Computed values

When Mg3Sc2Si3O12 (space group Pnma) is calculated with DFT-r2SCAN, the ΔE_f is -3.3 eV atom⁻¹.

When Li2MgCl4 (space group Imma) is calculated with DFT-PBE, the ΔE_f is -1.9 eV atom⁻¹.

When RbKPb2S3 (space group P-1) is calculated with r2SCAN+rVV10, the ΔE_f is -1.0 eV atom⁻¹.

We ran DFT-r2SCAN on tetragonal RbCrF3 perovskite (space group I4/mcm) and found that its ΔE_f is -2.9 eV atom⁻¹.

We ran r2SCAN+rVV10 on Rb2Hg3S4 (space group Ibam) and found that its ΔE_f is -0.7 eV atom⁻¹.

In experiments on Bi2TeSe2 (R-3m), the formation enthalpy is -128 kJ/mol. We ran HSE06+D3 on skippenite (Bi2TeSe2) (space group R-3m) and found that its ΔE_f is -0.3 eV atom⁻¹.

We ran DFT-PBE on RbFeO2 (space group I-42d) and found that its ΔE_f is -1.5 eV atom⁻¹.

We ran DFT-PBE on YIrSi (space group P213) and found that its ΔE_f is -1.0 eV atom⁻¹.

We ran DFT-r2SCAN on TaPtB (space group Cmcm) and found that its ΔE_f is -0.8 eV atom⁻¹.

When RuTcI4Cl2 (space group C2/m) is calculated with r2SCAN+rVV10, the ΔE_f is -0.4 eV atom⁻¹.

When Ba3ZnMn2O6 (space group C2) is calculated with DFT-r2SCAN, the ΔE_f is -2.4 eV atom⁻¹.

We ran DFT-r2SCAN on KZn4BiAs2 (space group R-3m) and found that its ΔE_f is -0.3 eV atom⁻¹.

When W3Ir2B13 (space group P-6m2) is calculated with DFT-r2SCAN, the ΔE_f is -0.2 eV atom⁻¹.

We ran r2SCAN+rVV10 on SnGe5Te3 (space group P3m1) and found that its ΔE_f is 0.1 eV atom⁻¹.

We ran DFT-r2SCAN on KMnFeSe3 (space group C2221) and found that its ΔE_f is -0.9 eV atom⁻¹.

We ran DFT-r2SCAN on ScIrB2 (space group Pnma) and found that its ΔE_f is -0.9 eV atom⁻¹.

When Li4Rh8Sn3 (space group Pm-3m) is calculated with DFT-r2SCAN, the ΔE_f is -0.3 eV atom⁻¹.

We ran DFT-PBE on LiInO2 (space group I-42d) and found that its ΔE_f is -1.7 eV atom⁻¹.

When Sr3MnTc2O8 (space group Pmc21) is calculated with r2SCAN+U, the ΔE_f is -2.5 eV atom⁻¹.

We ran DFT-r2SCAN on NaBeAs (space group P4/nmm) and found that its ΔE_f is -0.5 eV atom⁻¹.

When ZrTeSe (space group P3m1) is calculated with r2SCAN+rVV10, the ΔE_f is -1.3 eV atom⁻¹.

When ZnScGaO4 (space group R3m) is calculated with r2SCAN+rVV10, the ΔE_f is -2.6 eV atom⁻¹.

We ran r2SCAN0 on MgB2O4 (magnesium metaborate) (space group C2) and found that its ΔE_f is -2.7 eV atom⁻¹.

When AcNbO4 (space group I41/a) is calculated with DFT-HSE06, the ΔE_f is -3.3 eV atom⁻¹.